Computed values

formula; method; remark; thermochemical threshold at 0 K [eV]
gas-phase dissociative ionization e⁻ + RuMeF2 → RuF2⁺ + CH3 + 2 e⁻; PBE0-D3(BJ)//ωB97X-D3(BJ); not checked against measurements; 12.32